Simulation summary

Calculations on a (100) slab of orthorhombic S3 Se2 Zn5 (Imm2) (7.7 Å thick film) with LDA yield an electron affinity of 4.02 eV. Calculations on a two-dimensional structure of triclinic CuC3NH4I (P-1) (1 layer thick) with r2SCAN+D3(BJ) yield an electron affinity of 3.49 eV. Calculations on a (0001) slab of hexagonal U2N3 (5.7 Å thick film) with PBEsol+SOC yield an electron affinity of 4.01 eV. With HSE06, we obtain for a (100) slab of orthorhombic Sb2 Sr2 Zn1 (Cmc2_1) (9.2 Å thick film) an electron affinity of 2.88 eV. Calculations on a two-dimensional structure of monoclinic Br1 I3 Mg2 (Pm) (1 layer thick) with HSEsol yield an electron affinity of 2.45 eV. Calculations on F substituting for O (site 2 of 2) in a sheet of MoO2Cl2 (1 in 8) with HSE06 yield an electron affinity of 5.57 eV. Calculations on a (100) slab of orthorhombic O4 Pb3 (Pbam) (17.0 Å thick film) with HSE06 yield an electron affinity of 4.35 eV. Calculations on the (010) surface of Rb5H3Cl2 (C2/m) (6.5 Å film) with r2SCAN (remark: doubtful: the cells may differ in a second way, such as a distortion that only some of them made, so their differences needn't come from the stated change) yield an electron affinity of 0.35 eV.